Calculated properties

## CsRb5O6 in Imm2
PBE+D3(BJ) results
hole effective mass m_h* harmonically averaged over directions: 2.536 m₀
Hill-averaged shear modulus G_H: 9.55 GPa
Young's modulus (Voigt–Reuss–Hill average): 25.59 GPa
highest Γ-point phonon frequency of the simulation cell: 803.6 cm^-1
enthalpy of mixing ΔH_mix from the Immm end members CsO and RbO: 4.323 meV/atom
Poisson's ratio ν_H in the Hill approximation: 0.339

## ordered CdS0.75Te0.25 in Pmm2, No. 25
WC results
remark: doubtful
hole effective mass m_h* harmonically averaged over directions: 0.524 m₀

## ordered In0.2Al0.8Sb in Imm2, No. 44
GGA-PBE results
hole effective mass m_h* harmonically averaged over directions: 0.135 m₀
Hill-averaged shear modulus G_H: 26.76 GPa
Young's modulus (Voigt–Reuss–Hill average): 67.39 GPa
Poisson's ratio ν_H in the Hill approximation: 0.259
estimated Vickers hardness (empirical correlation): 4.040 GPa

## TlPbI3 in Cmcm
GLLB-SC results
remark: doubtful
hole effective mass m_h* harmonically averaged over directions: 0.645 m₀

## Ga8Se5Te2S, sheet
MS2 results
hole effective mass m_h* harmonically averaged over directions: 2.233 m₀

## HfSSe in C2/m, No. 12, sheet, 1 layer thick
r2SCAN+D3(BJ) results
hole effective mass m_h* harmonically averaged over directions: 0.208 m₀

## InAlS3 in Cm, No. 8, sheet, 1 layer thick
PBE+D3 results
hole effective mass m_h* harmonically averaged over directions: 0.535 m₀

## Mg2SiGeO6 in Cm, No. 8
RPBE results
hole effective mass m_h* harmonically averaged over directions: 3.342 m₀
enthalpy of mixing ΔH_mix from the C2/m end members MgGeO3 and MgSiO3: 15.00 meV/atom

## TlInS2 in I222, No. 23
mBJ results
hole effective mass m_h* harmonically averaged over directions: 0.645 m₀

## HfSnO4 in P21212, No. 18
GGA-PBEsol results
remark: doubtful
hole effective mass m_h* harmonically averaged over directions: 2.341 m₀

## Zr2TiSnO8 in I-4m2, No. 119
GGA-PBE results
remark: doubtful
hole effective mass m_h* harmonically averaged over directions: 3.029 m₀

## Sn2GeZnO4 in Pm, No. 6
optB88-vdW results
hole effective mass m_h* harmonically averaged over directions: 0.598 m₀

## SnPtS4 in C2/m
vdW-DF results
hole effective mass m_h* harmonically averaged over directions: 0.640 m₀
Hill-averaged shear modulus G_H: 19.46 GPa
Young's modulus (Voigt–Reuss–Hill average): 48.48 GPa
Poisson's ratio ν_H in the Hill approximation: 0.246

## ordered Sc0.5In0.5N in Pmmn, No. 59
GGA-PBE results
hole effective mass m_h* harmonically averaged over directions: 0.572 m₀

## GeBi2Se4 in R3m, No. 160
rVV10 results
remark: doubtful: the gap is so narrow that the bands may be inverted
hole effective mass m_h* harmonically averaged over directions: 0.560 m₀

## Ba2MoWO8 in I-4, No. 82
SCAN results
remark: doubtful
hole effective mass m_h* harmonically averaged over directions: 3.114 m₀

## ordered In0.5Ga0.5Se in R3m, No. 160
PBE+D3(BJ) results
hole effective mass m_h* harmonically averaged over directions: 0.129 m₀
Hill-averaged shear modulus G_H: 17.74 GPa
Young's modulus (Voigt–Reuss–Hill average): 44.32 GPa
elastic modulus C11: 76.81 GPa
elastic modulus C12: 22.40 GPa

## BN in P-6m2, No. 187, sheet, 2 layers thick
GGA-PBEsol results
hole effective mass m_h* harmonically averaged over directions: 1.288 m₀

## Mg2TiGeO6 in R3, No. 146
GGA-PBE results
hole effective mass m_h* harmonically averaged over directions: 1.647 m₀
Hill-averaged shear modulus G_H: 83.66 GPa
Young's modulus (Voigt–Reuss–Hill average): 214.2 GPa
highest Γ-point phonon frequency of the simulation cell: 677.9 cm^-1
enthalpy of mixing ΔH_mix from the R-3 end members MgTiO3 and MgGeO3: 24.61 meV/atom
Poisson's ratio ν_H in the Hill approximation: 0.280

## InBGa4Al6Sb12 in Cm, No. 8
TPSS results
hole effective mass m_h* harmonically averaged over directions: 0.132 m₀

## ordered Cs0.75K0.25Br in Im-3m, No. 229
r²SCAN results
hole effective mass m_h* harmonically averaged over directions: 1.853 m₀

## Li4Ge2Se5S in P1, No. 1
GGA-PBE results
remark: doubtful
hole effective mass m_h* harmonically averaged over directions: 0.661 m₀

## SbGaSe2S, sheet
GLLB-SC results
hole effective mass m_h* harmonically averaged over directions: 0.457 m₀

## Al5P4As in I-4
revPBE results
hole effective mass m_h* harmonically averaged over directions: 0.334 m₀